First-principles data

| crystal | space group | case | functional | result |
|---|---|---|---|---|
| orthorhombic MgScCu | Cmcm, orthorhombic | - | GGA-PBEsol | lowest zone-centre optic mode frequency (negative when imaginary) 30.25 cm-1 |
| tetragonal Ge5Si3 | P-4m2, tetragonal | - | GGA-PBEsol | lowest zone-centre optic mode frequency (negative when imaginary) 68.53 cm-1; directionally averaged lattice thermal conductivity κL at 300 K 33.05 W/m-K; 300 K lattice thermal conductivity (LTC) transverse to the c axis 36.37 W/m-K; c-axis κ_lat at 300 K 26.39 W/m-K; mean phonon thermal conductivity κph at 300 K, excluding phonon-isotope scattering 36.08 W/m-K |
| hexagonal Ni3InSn2 | P6/mmm, hexagonal | -3% (0001) biaxial strain | PET-OMat-S (machine-learned potential) | lowest zone-centre optic mode frequency (negative when imaginary) 80.82 cm-1 |
| tetragonal InAl2PAs2 | I-4m2, tetragonal | -1% uniaxial strain parallel to [110] | r²SCAN | lowest zone-centre optic mode frequency (negative when imaginary) 68.53 cm-1; directionally averaged lattice thermal conductivity κL at 300 K 21.96 W/m-K; 300 K lattice thermal conductivity (LTC) transverse to the c axis 25.78 W/m-K; mean phonon thermal conductivity κph at 300 K, excluding phonon-isotope scattering 22.00 W/m-K |
| monoclinic Ca2SnF8 | C2/m, monoclinic | strained +1.5% in shear between [010] and [001] | r²SCAN | lowest zone-centre optic mode frequency (negative when imaginary) 109.2 cm-1; direction-averaged optical dielectric constant 2.166; static refractive index n(0) averaged over directions 1.472 |
| tetragonal SrSnN2 | I-42d, tetragonal | at the lattice parameters of CaSnN2 | r²SCAN | lowest zone-centre optic mode frequency (negative when imaginary) 131.9 cm-1 |
| Zr3RhAl3Ge2 | P-62m | - | PET-OMat-S (machine-learned potential) | lowest zone-centre optic mode frequency (negative when imaginary) 105.4 cm-1 |
| tetragonal MgCo2P2 | I4/mmm, tetragonal | - | SevenNet-l3i5 (machine-learned potential) | lowest zone-centre optic mode frequency (negative when imaginary) 138.4 cm-1 |